DFT results

## GeSSnTe (space group Pm), two-dimensional structure, layer number N = 1
r2SCAN+rVV10 results
hole conductivity effective mass (directional harmonic mean): 0.151 mₑ

## Ba₄Bi₂S (space group I4/mmm)
SOGGA results
mean atomic volume: 43 Å³ per atom

## Fe4PdNi7 (space group P-1)
EAM (force field) results
arithmetic mean of the Voigt and Reuss shear moduli: 57.19 GPa
isotropic Young's modulus in the Voigt–Reuss–Hill (VRH) scheme: 152.0 GPa
Poisson's ratio (Hill): 0.329
aggregate compressional wave velocity VP: 5.019 km s⁻¹
shear sound speed (polycrystalline): 2.535 km s⁻¹
Debye temperature from elastic wave velocities: 374.7 K

## As₂Ir₂Sr(100) surface (space group I4/mmm), d_slab = 8.1 Å
HSE06 results
computed band gap: 0.0 eV

## AgInSe₃Zn (space group Cm)
HSE06 results
formation energy per atom: -0.6 eV/atom

## HfSSe₃Ta (space group P3m1), neutral point defect V_S, supercell of 24 atoms
mBEEF results
density of states within about 0.4 eV of the Fermi energy: 0.286 states/eV per atom

## Sc4IrCu2Zn (space group R-3m)
PBEsol results
lowest optical-branch frequency at the BZ center (negative for an imaginary mode): 81.48 cm-1

## AlGaNi₂Rh₂Ti₂ (space group P4̄m2), neutral point defect Al_Ga, supercell of 32 atoms
HSE06 results
density of states within about 0.4 eV of the Fermi energy: 0.603 states/eV per atom